DFT results

formula & system & theory & remark & result \\
\hline
extra O atom at an interstitial site near the amorphous HfO$_{2}$/amorphous In$_{3}$GaZn$_{2}$O$_{8}$ interface & 5.1 Å into the amorphous HfO2 from interface 1, bonded to 3 Hf + 1 O at charge +2, bonded to 3 Hf at charge -2 & HSE06 & one site in one model; the defect moves or rebonds away from this site; a charge may be bound only by the small cell; this method missed its lab check & isotropic O-17 hyperfine coupling of the atom with the most spin (charge state +1) -36.4 MHz \\
extra O atom at an interstitial site near the amorphous HfO$_{2}$/amorphous InGaZnO$_{4}$ interface & 1.1 Å into the amorphous InGaZnO4 from interface 1, bonded to 1 Hf + 1 O + 1 Zn at charge +2, bonded to 2 In + 1 Zn at charge -2 & HSE06 & one site in one model; the defect moves or rebonds away from this site; this method missed its lab check & isotropic O-17 hyperfine coupling of the atom with the most spin (charge state -1) -51.8 MHz \\
interstitial oxygen near the interface of amorphous Al$_{2}$O$_{3}$ on ($\bar{2}$01) β-Ga$_{2}$O$_{3}$ & 4.2 Å into the β-Ga2O3 from interface 1, bonded to 2 O at charge +2, bonded to 3 Ga at charge -2 & HSE06 & one site in one model; its depth differs with its charge; this method missed its lab check & isotropic O-17 hyperfine coupling of the atom with the most spin (charge state +1) -50.9 MHz \\
Al_Zr near the a-ZrO$_{2}$/a-Al$_{2}$O$_{3}$ interface & 1.3 Å into the amorphous ZrO2 from interface 1, at a site bonded to 7 O & HSE06 & one site in one model; this method missed its lab check & isotropic O-17 hyperfine coupling of the atom with the most spin (charge state +2) -46.5 MHz \\
Zn_Hf near the a-HfO$_{2}$/a-InGa$_{3}$Zn$_{2}$O$_{8}$ interface & 1.3 Å into the amorphous HfO2 from interface 2, at a site bonded to 6 O & HSE06 & one site in one model; this method missed its lab check & isotropic O-17 hyperfine coupling of the atom with the most spin (charge state -1) -44.7 MHz \\
a C dangling bond (backed by three Si) with added O near the interface of SiO2 on the polar faces of 4H-SiC & 0.9 Å into the 4H-SiC from interface 2, the C face, (000-1), of 4H-SiC against SiO2 & HSE06 & one site in one model; this method missed its lab check & isotropic O-17 hyperfine coupling of the atom with the most spin (charge state +1) -31.7 MHz \\